* amorphous multicomponent oxide with In, Ga and Zn cations in a mole ratio of 2:1:3, O atom (of a hydroxyl; neighbours Zn at 2.01 Å (which has 5 O), Zn at 2.01 Å (4 O), Zn at 2.02 Å (4 O); H at 0.971 Å; 0.97 Å from the defect) at interstitial H (charge +1; as a hydroxyl; nearest metals Zn at 2.2 Å, Zn at 2.4 Å, Zn at 2.4 Å, Zn at 2.5 Å and Zn at 3.2 Å): LAK with a full core hole on r2SCAN geometries (remark: such values missed their lab check; a learned potential made the glass; includes a lasting rearrangement of the glass) O K-edge absorption onset shift relative to the same atom without the defect 1.67 eV, O K-edge NEXAFS centroid shift referenced to the same atom without the defect 0.84 eV
* Al₂O₃/GaN(0001) with C_Ga near the interface, 3.3 Å into the GaN from interface 1, the Ga face, (0001), of GaN against Al2O3: HSE06 (remark: one site in one model; shallow levels aren't counted; includes a wider rearrangement of the stack) stable defect charge at EF − EV = 0, with EV that of GaN 4 e, stable charge q at the GaN conduction-band edge Fermi level position -1 e
* Zn atom dissolved interstitially in amorphous MgSiO₃, charge +1, mean over cells' lowest sites: r2SCAN (remark: a learned potential made the glass) Bader charge of Zn 0.79 e, total magnetic moment 1 μB
* regular Zn-O bond near the a-Al₂O₃/a-In₃GaZn₂O₈ interface, 0.6 Å into the amorphous In3GaZn2O8 from interface 2, total charge 0, reaction: Zn-O + H2 → Zn-H + H-O: RPBE (remark: one path at one site in one model; may include a change elsewhere in the stack; the top is that of the reactants' approach, before the bond breaks; the reactants have a lower arrangement; not checked against measurements) activation barrier in the forward direction 0.19 eV
* fluorinated α-Al2O3(0001), with 10.2 F per nm², reaction Al(acnac)2* + F* + Hacnac(g) → Al(acnac)3* + HF(g) (acnac = 4-iminopent-2-en-2-olate) at a top Al atom (originally bonded to 3 F and 3 O), in a rebuilt form of the surface, 1.37 nm² cell: rev-vdW-DF2//r2SCAN+rVV10 (remark: not checked against measurements; a state may be metastable; crowded by its periodic images; the surface has many rebuilt forms, and lower ones may exist) ligand uptake energy (negative = exothermic) 0.27 eV
* OH-terminated amorphous Ta₂O₅ (4.7 OH nm⁻²), C atom (in C8H20N2OTa; bonded to 3 H and C; C-C 1.53 Å; one of 4 alike) of the adsorbed product of the step O-Ta(NtBu)(NEt2)2* + H2O → O-Ta(NtBu)(NEt2)(OH)* + HNEt2 (earlier: Ta(NtBu)(NEt2)3 binds at O-H and loses NEt2 as HNEt2), coverage 0.79 per nm²: HSE06 ΔSCF on r2SCAN+rVV10 geometries (remark: its lab check passed, but had no case like this; one small patch, and a learned potential made the glass; the surface is metastable, as it has a lower form; the product may have lower forms) C 1s binding energy (referenced to the vacuum level of the adsorbate-free surface, calibrated to one measured line) 288.94 eV
* clean Nb(110) surface after uptake of 13.0 N atoms/nm², 0.92 nm² cell: r2SCAN+rVV10 (remark: a rebuilt layer, which a real surface needn't reach) avg. Bader partial charge prior to modification, surface Nb binding 1 added N 0.04 e, final-state mean Bader charge of surface niobium bonded to 1 added N 0.31 e, average initial length of the Nb–Nb back bonds left unbroken by the modification, for surface Nb atoms that bond to 1 added N 2.848 angstrom, mean bond distance from surface Nb carrying 1 added N to its back-bonded Nb neighbors, intact bonds, after modification 2.917 angstrom
* bare monoclinic HfO2(-111), reaction H2O → OH* + H* (dissociative adsorption), 1.31 nm² cell: HSE06-D3(BJ)//r2SCAN+rVV10 (remark: r2SCAN+rVV10 missed its lab check on barriers; a lower path may exist) activation energy Ea measured from the adsorbed state 0.33 eV, transition state energy ETS referenced to the non-interacting reactants -1.04 eV, activation barrier for the reverse reaction 0.31 eV
* aqueous [Y(C4H3O6)(H2O)6], capped square antiprismatic, singlet, ligand bound by 1 alcohol O and 2 carboxyl O, protonated at alcohol O; ligand, in any protonation state: L-tartrate: B3LYP-D4/C-PCM with no outer waters length of the O–H bond to the most positive H atom 0.970 angstrom, zero-point energy (ZPE) 587.9 kJ mol⁻¹, coordination number of Y 9
* gaseous IrMeCl2, name: dichloro(methyl)iridium: binary-encounter-Bethe (BEB) theory on G0W0 levels//ωB97X-D3(BJ) (remark: not checked against measurements) electron collisional ionisation rate coefficient in a Maxwellian plasma with kT_e = 2 eV 4.7e-16 m³/s, electron collisional ionisation rate coefficient in a Maxwellian plasma with kT_e = 3 eV 3.8e-15 m³/s, electron collisional ionisation rate coefficient in a Maxwellian plasma with kT_e = 5 eV 2.4e-14 m³/s, electron collisional ionisation rate coefficient in a Maxwellian plasma with kT_e = 10 eV 1.2e-13 m³/s
* HfO₂:Gd (Pca2₁, 6.25% cation-site substitution, 1.56% of O sites vacant for charge balance), (001) film at 0% biaxial strain, one quasi-random Hf30Gd2O63 cell, uniform polarization reversal with oxygen crossing the cation planes, through Pbcm: r2SCAN+rVV10 (remark: this method missed its lab check; real films switch at far lower fields) intrinsic coercive field from the maximum slope of the switching path, forward 18.5 MV/cm, intrinsic switching field from the maximum slope of the energy path, backward 18.1 MV/cm
* one additional O atom incorporated in an amorphous TaB₂ matrix, in one cell, at the highest saddle of the easiest endless path, with nearby atoms B 1.40, Ta 1.99, Ta 2.03 Å away, without zero-point energy: r2SCAN (remark: not checked against measurements; an unconverged hop may be higher; for H in metallic glasses such barriers are mostly above the measured ones; a learned potential made the glass) energy barrier to permeation per permeating atom measured from gas-phase O₂ (S = 1) 0.09 eV, activation energy of the diffusion coefficient 2.61 eV
* monoclinic O₂Zr, complex formed by an yttrium substitutional on zirconium and a chlorine substitutional on oxygen, charge +1, spin 1/2, on the O site with 3 Zr at a mean 2.09 Å, about C1 symmetry, nucleus: O with 4 Zr at 2.17 to 2.28 Å, 2.82 Å from the atom with the most spin: DD-PBE0 on HSE06 geometries (remark: this charge is never the stable one) isotropic hyperfine interaction with the oxygen-17 nucleus -4.39 MHz, electron–nuclear dipolar coupling constant T for ¹⁷O (A∥ = A_iso + 2T) -4.17 MHz, ¹⁷O quadrupolar coupling constant CQ -0.94 MHz, integrated spin magnetization in the atom's Voronoi volume 0.022 electrons
* cubic Al (Fm3̄m), under a constant hydrostatic pressure of 8 GPa, in tension along [111], other stresses relaxed, stress and strain counted from the hydrostatic state: r2SCAN (remark: past the first instability in r2SCAN) transverse strain ε⊥ orthogonal to [11̄0] and the load under an applied tensile strain of 17.5% -2.8 %
* Ba₄Zr₃O₁₀ in the Ruddlesden-Popper structure, (001) film at 0% biaxial strain, space group I4/mmm, the ideal Ruddlesden-Popper cell's axes a ≤ b: r2SCAN+rVV10 (remark: not checked against measurements) length of lattice vector a 4.193 angstrom, b lattice parameter 4.193 angstrom, length of lattice vector c 30.173 angstrom, V_cell/Z 265.23 Å^3, average M–X–M angle between connected octahedra 179.2 deg
* unpassivated (110) face of rutile-structured GeO₂, ordered monolayer of the carboxylic acid C11H5F17O2 (R-COOH → RCOO* + H*, R = 1H,1H,2H,2H-perfluorodecyl, H* on a surface anion), 3.74 molecules per nm², 2 per cell: r2SCAN+rVV10 on rev-vdW-DF2 geometries (remark: not checked against measurements; sensitive to the slab's thickness) grafting energy per molecule from the vapour onto the ungrafted surface (favourable when negative) -2.79 eV